Calculated properties

Calculations on EuTaN₂ (space group R3̄m) with r2SCAN yield an atomic volume of 12.8 Å3/atom.
With r2SCAN, we obtain for Na3BaSrN (space group R3m) a ρ_ph(300 K) along the most conductive axis of 7.03 micro-ohm cm, a maximum-to-minimum directional resistivity ratio of 22.07, a phonon contribution to the resistivity at 77 K (Ziman formula, r2SCAN meta-GGA) of 2.05 micro-ohm cm, a temperature coefficient of the phonon-limited resistivity at 300 K in r2SCAN of 0.351 % per K, a Drude relaxation time at 300 K (r2SCAN) of 31.2 fs and an unscreened plasma frequency ω_p from the r²SCAN functional of 3.90 eV.
With r2SCAN, we obtain for PdInGaTe₃ (space group P3m1) a r2SCAN logarithmically averaged phonon energy ħω_log of 9.7 meV, an intrinsic London penetration depth calculated with r²SCAN of 56 nm, an intrinsic coherence length ξ_0 from r²SCAN of 107 nm, a relative width of the superconducting gap distribution on the Fermi surface (r2SCAN functional) of 53 % and a λ⟨ω²⟩ (r2SCAN) of 95 meV².
With HSE06, of the electrons alone, at long wavelengths, we obtain for α-LiN₃ a birefringence of 0.526 and an index of refraction of 1.639.
Calculations on LiOs₂Be₇Si₂ (space group P3m1) with r2SCAN yield a minimum over directions of the r2SCAN phonon-limited resistivity ρ at 300 K of 30.93 micro-ohm cm, a ratio of the largest to the smallest principal resistivity calculated with r2SCAN of 3.25, a phonon contribution to the resistivity at 77 K (Ziman formula, r2SCAN meta-GGA) of 3.44 micro-ohm cm, a phonon-limited temperature coefficient of resistivity α (300 K) of 0.464 % per K, a Drude relaxation time at 300 K (r2SCAN) of 14.0 fs and an unscreened plasma frequency ω_p from the r²SCAN functional of 2.95 eV.
Calculations on LiNiBe₂ (space group Fm3̄m) with r2SCAN yield a calculated bandgap energy of 0.00 eV.
With r²SCAN+rVV10, we obtain for ordered RbBr₀.₅Cl₂.₅ (space group R3̄m) a calculated bandgap energy of 2.54 eV.
Calculations on cotunnite-type PbBr₂ with r²SCAN+rVV10 yield a wavenumber of the softest optical phonon of 21 cm^-1 and a highest Γ-point phonon frequency including LO–TO splitting of 151 cm^-1.
Calculations on Cs₂BiReO₆ (space group R3m) with r2SCAN yield an atomic volume of 17.3 Å3/atom.
Calculations on BaN (space group C2/m) with HSE06 yield a calculated bandgap energy of 0.00 eV.
Calculations on Th₂RhAu (space group P6̄m2) with r2SCAN yield an atomic volume of 26.6 Å3/atom.
Calculations on Rb₂PtAs₂ (space group Cmcm) with r²SCAN+rVV10 (remark: without LO-TO splitting) yield a highest Γ-point phonon frequency of 292 cm^-1.